DFT results

Cd2Zn3S5 (Cm), (010) surface, 3.9 Å film
functional: DFT-r2SCAN
ionization energy: 6.29 eV

Bi2SSeI2 (Pm), sheet, 1 layer
functional: rVV10
remark: doubtful
ionization energy: 6.22 eV

Hf2TiO6 (P42/mnm), (001) surface plane, 18.7 Å thick film
functional: DFT (LDA)
ionization energy: 5.08 eV

Na2MgSnSe4 (I-4), (100) surface plane, 10.3 Å thick film
functional: DFT (LDA)
ionization energy: 5.92 eV